Calculated properties

Q: What does DFT-r2SCAN give for Mg₂ScCSb [P4/mmm, no. 123]?
A: The permittivity at 633 nm (ε1) is 13 and the permittivity at 633 nm (ε2) is 16.

Task: estimate the DFT-r2SCAN result for Sn₄Rh₂Ni [R3̄m, no. 166].
Answer: permittivity at 633 nm (ε1) 0.73 and permittivity at 633 nm (ε2) 15